First-principles data

(110) NiF₂, top Ni atom (originally bonded to 5 F) carrying 1 NMe2 (the surface has 1 F fewer), 1.20 nm² cell / r2SCAN+rVV10 / Bader charge of the Ni atom 1.36 e / total Bader charge of the ligands -0.40 e / outward displacement of the Ni atom 0.06 Å / length of the Ni atom's shortest bond to the surface 2.05 Å / number of the Ni atom's remaining bonds to the surface 5
loss of one O atom from adsorbed HCOOH to the Mo(321) surface, leaving CHOH* and O*, at a (CH₃)₃CN precoverage of 3.0 per nm², 1.67 nm² cell / RPBE//rev-vdW-DF2 (remark: the layer has a lower arrangement that the search missed; counts from the reactant's rearranged layer; the search may have missed a lower arrangement of the layer; any barrier to entering the layer is left out) / energy of the transition state relative to the gas-phase reactant 0.77 eV
ZnInGaO₄ (R3m, #160), Al_{Zn}, ordered model, charge +1, no free-carrier scattering, 1e20 defects/cm³ / r2SCAN + T-matrix and Boltzmann transport (remark: this method missed its lab check on dopants that give free carriers; the defect's scattering is probably a little low; the real, disordered material conducts heat much less well) / mean phonon-defect scattering rate from the force-constant change alone (0.5 THz) 0.010 ns⁻¹ / mean phonon-defect scattering rate from the force-constant change alone (1 THz) 0.17 ns⁻¹ / mean phonon-defect scattering rate from the force-constant change alone (1.5 THz) 1.3 ns⁻¹
alpha-Al₂O₃ (R-3c, #167), Hᵢ-Ca_{Al} complex, charge +2, spin 1, about C1 symmetry, nucleus: Ca with 6 O at 2.08 to 2.42 Å, part of the defect, 4.11 Å from the atom with the most spin / HSE06 / quadrupole coupling eQVzz/h of ⁴³Ca 4.94 MHz / field-gradient asymmetry η 0.74 / net spin on the atom (in its Voronoi cell) 0.028 electrons / net s spin on the atom (in its PAW sphere) 0.008 electrons / net p spin on the atom (in its PAW sphere) 0.010 electrons / net d spin on the atom (in its PAW sphere) 0.016 electrons